DFT results

Q: What does r²SCAN+rVV10 give for Li₂HgPdBr₆ (P1, No. 1)?
A: The electrons per atom (filled shells, Hg 5d) is 9.9, the band centre from the valence band top (filled shells, Hg 5d) is -6.28 eV, the electrons per atom (filled shells, Pd 4d) is 8.9, the band centre from the valence band top (filled shells, Pd 4d) is -1.68 eV, the electrons per atom (filled shells, Br 4p) is 5.5 and the band centre from the valence band top (filled shells, Br 4p) is -2.27 eV.